Calculated properties

We ran r2SCAN meta-GGA on potassium tetrachloroborate (Pnma) and found that its atomic volume is 25.2 A^3/atom.
When ScNbTe$_2$ (P$\bar{6}$m2) is calculated with r2SCAN+rVV10, the density ρ is 7.16 g/cc, the energy relative to the most stable decomposition products is 259 meV/atom, the atomization energy per atom is 4.74 eV atom⁻¹ and the density of states at the Fermi level is 0.21 per eV per atom.
When Ba$_4$O$_3$Te (Pmmm) is calculated with r2SCAN meta-GGA, the density ρ is 5.63 g/cc, the energy relative to the most stable decomposition products is 119 meV/atom and the atomization energy per atom is 4.86 eV atom⁻¹.
When TlAgTe (Pnma) is calculated with DFT (PBEsol), the magnetization M is 0.00 μB per atom.
When LiCaLaIr3 (R3m) is calculated with r2SCAN meta-GGA (remark: the magnetic order is undecided), the maximum on-site magnetic moment is 0.28 μB, the saturation magnetization is 0.08 T, the absolute spin polarisation at the Fermi level is 38 % and the min(E$_{non}$-FM) − E$_{FM}$ is 0.0 meV per magnetic atom.
We ran r2SCAN+rVV10 on mercuric iodate (P2$_1$/c) and found that its frequency of the lowest Γ-point optical mode is 30 1/cm, its ω$_{max}$(Γ) with LO–TO splitting is 815 1/cm and its minimum principal static dielectric constant ε$_s$,min is 10.33.
When CuZn$_2$AlS$_4$ (I$\bar{4}$2m) (temperature: 300, bands: hse06, carriers: holes, doping: 19) is calculated with r2SCAN's bands fitted to HSE06's (with spin-orbit coupling), the HSE06 band gap of the underlying bands, including spin–orbit coupling is 3.01 eV.
We ran r2SCAN+rVV10 on ScZrPCl$_2$ (P3m1) and found that its density ρ is 3.73 g/cc, its energy relative to the most stable decomposition products is 65 meV/atom, its atomization energy per atom is 5.26 eV atom⁻¹ and its density of states at the Fermi level is 0.41 per eV per atom.
When YThP$_2$ (P4/mmm) is calculated with DFT (PBEsol), the bulk resistivity at room temperature is 13.3 μΩ cm.
When SrAuIn$_2$ (Cmcm) is calculated with r2SCAN meta-GGA, the formation energy is -0.64 eV atom⁻¹.
When YCuSe$_2$ (P3m1) is calculated with HSE06 hybrid DFT, the computed band gap is 2.00 eV.
When TlCa$_2$AsTe$_4$ (Cm) is calculated with HSE06 hybrid DFT, the computed minimum direct band gap is 1.17 eV and the computed E$_g$ (with SOC) is 0.85 eV.
When Ca$_2$CeO$_2$F$_4$ (P$\bar{3}$m1) is calculated with r2SCAN+rVV10, the density ρ is 4.57 g/cc, the energy relative to the most stable decomposition products is 41 meV/atom and the atomization energy per atom is 6.08 eV atom⁻¹.
We ran r2SCAN meta-GGA on Ti$_3$Te (Pm$\bar{3}$m) and found that its computed band gap is 0.00 eV.
We ran HSE06 hybrid DFT on Au$_3$NbTe$_4$ (Fmm2) and found that its computed band gap is 0.90 eV.
We ran r2SCAN meta-GGA on Li5NiCuSi2 (P3m1) and found that its ω$_{max}$(Γ) without LO-TO splitting is 476 1/cm, its minimum optical vibrational frequency is 88 1/cm and its root-mean-square vibrational frequency is 308 1/cm.
When Li$_3$IrAl$_2$ (P$\bar{3}$m1) is calculated with PBEsol with the coupling to phonons, the electronic specific heat coefficient γ is 9.89 mJ/(mol K²).
When CaAlSi (P6$_3$/mmc) is calculated with r2SCAN meta-GGA, the formation energy is -0.43 eV atom⁻¹.
We ran DFT (PBEsol) on Sc$_3$GaO (Pm$\bar{3}$m) and found that its λ⟨ω²⟩ is 276 meV² and its logarithmic average phonon frequency ω$_{log}$ is 24.9 meV.
We ran isotropic Eliashberg theory in PBEsol on SrMg2Pt (Cmcm) and found that its isotropic Migdal–Eliashberg critical temperature is 0.0 K.
When Bi$_2$TeBr (R$\bar{3}$m) is calculated with HSE06 hybrid DFT, the computed band gap is 0.05 eV.
We ran G0W0 with spin-orbit coupling on GaTeI (P21/c) and found that its computed band gap is 2.39 eV.
We ran r2SCAN+rVV10 on orthorhombic BaCu$_2$S$_2$ and found that its formation energy is -1.14 eV atom⁻¹.
We ran derived from r2SCAN and from harmonic phonons (PBEsol) on infinite-layer SrCuO$_2$ and found that its ρc_v (PBEsol, harmonic, 298 K) is 2.73 MJ/(m³·K).